First-principles data

La2Zr2O7 (space group Fd-3m), Cl on O's site, site 48f at 0.42 0.12 0.12, in the growth that favours it most / r²SCAN with HSE06 band edges (remark: further charges may be stable) / formation energy for E_F in the middle of the band gap: 0.58 eV
SrW0.35Mo0.65O4 (space group I41/a), random alloy / DFT-HSE06 / energy gap E_g from the VBM to the CB valley at k ≈ (0.36, 0.54, 0): 5.57 eV
Ni0.75Cr0.25O (space group Fm-3m, No. 225), statistically disordered mixed crystal / r²SCAN+U (remark: The cell didn't keep the structure that is given, since it was strained by 4%, so its values are those of a distorted form) / ΔH_mix: 44.5 meV atom⁻¹ / mixing enthalpy interaction parameter: 0.474 eV per shared site / ρ_calc: 6.35 g cm⁻³ / relative volume of mixing ΔV_mix/V_Vegard: -2.7 %
DyMoO4Cl (space group C2/m), Cl migration by the vacancy mechanism, charge: -1, path: the easiest / r²SCAN on a learned potential's paths / migration energy: 1.15 eV